DFT results

Compound  Symmetry  System  Method  Remark  Result
SrZn2Al5  Immm  (100) surface, t_film = 10.4 Å  DFT (PBEsol)  -  N(E) within ~0.2 eV of EF 0.330 states/eV per atom
InGa2N2As  Imm2  -  DFT (PBEsol)  -  N(E) within ~0.2 eV of EF 0.156 states/eV per atom
Co3Ag2Al  C2/m  (100) surface, t_film = 12.2 Å  SOGGA  -  N(E) within ~0.2 eV of EF 0.950 states/eV per atom; DOS spin polarization near EF -60.99 %; largest local spin magnetic moment μ_spin 1.711 μ_B
Sc4FeRh3  I4/mmm  (100) surface, 4.5 Å film  HSE06 hybrid DFT  -  N(E) within ~0.2 eV of EF 0.505 states/eV per atom; DOS spin polarization near EF -2.43 %; largest local spin magnetic moment μ_spin 2.977 μ_B
Ti3VAl2N2  P3m1  (11-20) surface, 5.9 Å film  r2SCAN meta-GGA  -  N(E) within ~0.2 eV of EF 0.631 states/eV per atom
TaRh2Zn  I4/mmm  (100) surface, t_film = 10.2 Å  r2SCAN meta-GGA  -  N(E) within ~0.2 eV of EF 0.686 states/eV per atom
CrIr  P4/mmm  (110) surface, t_film = 5.6 Å  DFT (PBEsol)  doubtful: the cells may be in different spin or electronic states, so their differences needn't come from the stated change  N(E) within ~0.2 eV of EF 1.276 states/eV per atom
Zr3Al2  P42/mnm  (100) surface, 3.8 Å film  DFT-LDA  -  N(E) within ~0.2 eV of EF 1.551 states/eV per atom